HfO6Si2 [C2/c], T/K = 600
functional: r2SCAN meta-GGA
frequency below which heat is carried in 100 nm grains (50%): 89 cm-1
frequency below which heat is carried in 100 nm grains (90%): 491 cm-1